First-principles data

Crystal, Symmetry, System, Functional, Remark, Result
ZrNbC2, "R-3m, No. 166", "(11-20) slab, 4.8 Å thick layer", optB88-vdW, -, E_vac − E_F 4.0 eV
TiMoS3Te, "P3m1, No. 156", "antimony at the titanium position, 1/4 substitution", LDA, doubtful: it includes the strain energy of another functional's geometry, substitution energy 4.0 eV